Task: estimate the EAM (force field) result for Ti₄PtAl₇ [Pmmm].
Answer: lowest optical phonon at the zone centre (negative if imaginary) 59.94 cm⁻¹

Q: What does LDA give for GeSiN2O [Cm]?
A: The mean electron mass is 0.47 electron masses.